| crystal | case | functional | remark | result |
|---|---|---|---|---|
| bond-breaking step IrF6* → IrF5* + F* on silicon-precovered iridium (211), 3.7 Si nm⁻² | lateral cell area: 1.09 nm² | harmonic transition-state theory on r2SCAN+rVV10//rev-vdW-DF2 | the same calculation in rev-vdW-DF2 missed its lab check on clean surfaces' barriers; it may split as it lands; may be too fast, as any rise to the separated fragments isn't counted; further bonds break past the saddle | log10 of the forward rate constant in s⁻¹ (200 °C) 12.3; log10 of the forward rate constant in s⁻¹ (300 °C) 12.4; log10 of the forward rate constant in s⁻¹ (400 °C) 12.4 |
| the reaction SiH2CH3* → CH3* + SiH2* on Pt(111) | - | harmonic transition-state theory on RPBE//rev-vdW-DF2 | the path may rise further; only an estimate, as no saddle converged; further bonds break past the saddle | log10 of the forward rate constant in s⁻¹ (200 °C) 12.0; log10 of the forward rate constant in s⁻¹ (300 °C) 12.0; log10 of the forward rate constant in s⁻¹ (400 °C) 12.0; log10 of the backward rate constant in s⁻¹ (300 °C, per site at unit coverages) 9.0 |
| formation of CH3CH(CH2)OH* and H* from CH3CH(CH3)OH* on the Mo(110) slab with EtCp preadsorbed at a surface density of 2.3 nm⁻² | lateral cell area: 1.75 nm² | harmonic transition-state theory on RPBE//rev-vdW-DF2 | may be too fast, as any rise to the separated fragments isn't counted; the reactant is unbound in this method, so this means little | log10 of the forward rate constant in s⁻¹ (200 °C) -3.2; log10 of the forward rate constant in s⁻¹ (300 °C) -0.5; log10 of the forward rate constant in s⁻¹ (400 °C) 1.4 |
| the reaction AlHCl* → AlH* + Cl* on Al-terminated NiAl(100) | - | harmonic transition-state theory on optB88-vdW//rev-vdW-DF2 | the same calculation in rev-vdW-DF2 missed its lab check on barriers; an earlier saddle may be higher | log10 of the forward rate constant in s⁻¹ (200 °C) 9.4; log10 of the forward rate constant in s⁻¹ (300 °C) 9.9; log10 of the forward rate constant in s⁻¹ (400 °C) 10.2; log10 of the backward rate constant in s⁻¹ (300 °C, per site at unit coverages) 6.9 |
| CH2NH2* fragmentation step giving CH2* + NH2* on a RuAl(110) slab with an Al/Ru mixed termination | - | harmonic transition-state theory on RPBE//rev-vdW-DF2 | further bonds break past the saddle | log10 of the forward rate constant in s⁻¹ (200 °C) 3.8; log10 of the forward rate constant in s⁻¹ (300 °C) 5.5; log10 of the forward rate constant in s⁻¹ (400 °C) 6.7; log10 of the backward rate constant in s⁻¹ (300 °C, per site at unit coverages) 2.7 |
| dissociation of Ru(acac)3* into Ru(acac)2* and acac* on Ru(0001) with 13.2 preadsorbed Al atoms per nm² | 1.59 nm² cell, acac: acetylacetonate | harmonic transition-state theory on r2SCAN+rVV10//rev-vdW-DF2 | the same calculation in rev-vdW-DF2 missed its lab check on clean surfaces' barriers; the surface itself rearranges; the search may have missed a lower arrangement of the layer; DFT didn't follow the whole path; may be too fast, as any rise to the separated fragments isn't counted | log10 of the forward rate constant in s⁻¹ (200 °C) 8.9; log10 of the forward rate constant in s⁻¹ (300 °C) 9.7; log10 of the forward rate constant in s⁻¹ (400 °C) 10.3; log10 of the reaction probability per collision from the gas (300 °C) 0.0 |
| decomposition of adsorbed CCHCCCHCHCC to adsorbed CHCCCHCHCC and adsorbed atomic carbon on the Rh(100) surface | - | harmonic transition-state theory on optB88-vdW//rev-vdW-DF2 | the same calculation in rev-vdW-DF2 missed its lab check on barriers; close to its periodic image, so may depend on the cell's size | log10 of the forward rate constant in s⁻¹ (200 °C) 0.9; log10 of the forward rate constant in s⁻¹ (300 °C) 2.9; log10 of the forward rate constant in s⁻¹ (400 °C) 4.4; log10 of the backward rate constant in s⁻¹ (300 °C, per site at unit coverages) -1.5 |
| the reaction Si2H6* → SiH3SiH2* + H* on Si-terminated tetragonal MoSi2(112) precovered with 4.8 Cl per nm² | 1.24 nm² cell | harmonic transition-state theory on r2SCAN+rVV10//rev-vdW-DF2 | the same calculation in rev-vdW-DF2 missed its lab check on clean surfaces' barriers; the surface itself rearranges; the layer rearranges into a higher form than its reference, and a lower one may exist; only an estimate, as no saddle converged | log10 of the forward rate constant in s⁻¹ (200 °C) 9.4; log10 of the forward rate constant in s⁻¹ (300 °C) 9.8; log10 of the forward rate constant in s⁻¹ (400 °C) 10.1; log10 of the backward rate constant in s⁻¹ (300 °C, per site at unit coverages) 5.2 |
| C2H4* → CH2CH* + H* on the Al-terminated Ni2Al3(10-11) surface | - | harmonic transition-state theory on rev-vdW-DF2 | this method missed its lab check on barriers | log10 of the forward rate constant in s⁻¹ (200 °C) 0.1; log10 of the forward rate constant in s⁻¹ (300 °C) 2.4; log10 of the forward rate constant in s⁻¹ (400 °C) 4.0; log10 of the backward rate constant in s⁻¹ (300 °C, per site at unit coverages) 4.6; log10 of the reaction probability per collision from the gas (300 °C) -0.3 |
| SiF3CH3* fragmentation step giving CH3* + SiF3* on a Ti5Si3(0001) slab with an Si/Ti mixed termination | - | harmonic transition-state theory on RPBE//rev-vdW-DF2 | the program warned about an electronic state | log10 of the forward rate constant in s⁻¹ (200 °C) 2.7; log10 of the forward rate constant in s⁻¹ (300 °C) 4.5; log10 of the forward rate constant in s⁻¹ (400 °C) 5.7; log10 of the backward rate constant in s⁻¹ (300 °C, per site at unit coverages) -2.4; log10 of the reaction probability per collision from the gas (300 °C) -9.5 |
| reaction CoCp(CO)2* → Co(CO)2* + (Cp)* on Si-terminated CoSi2(111) precovered with 16.1 Si per nm² | lateral cell area: 1.49 nm² | harmonic transition-state theory on RPBE//rev-vdW-DF2 | DFT didn't follow the whole path; may be too fast, as any rise to the separated fragments isn't counted; the reactant is unbound in this method, so this means little | log10 of the forward rate constant in s⁻¹ (200 °C) 8.5; log10 of the forward rate constant in s⁻¹ (300 °C) 9.2; log10 of the forward rate constant in s⁻¹ (400 °C) 9.7 |
| reaction Al(CH3CH(CH2)CH3)3* + CuI* → Al(CH3CH(CH2)CH3)3I* + Cu* on Al/Cu-terminated θ-CuAl2(101) | - | harmonic transition-state theory on rev-vdW-DF2 | this method missed its lab check on barriers; only an estimate, as no saddle converged | log10 of the forward rate constant in s⁻¹ (200 °C, per site at unit coverages) 7.9; log10 of the forward rate constant in s⁻¹ (300 °C, per site at unit coverages) 8.6; log10 of the forward rate constant in s⁻¹ (400 °C, per site at unit coverages) 9.2; log10 of the backward rate constant in s⁻¹ (300 °C, per site at unit coverages) 11.0 |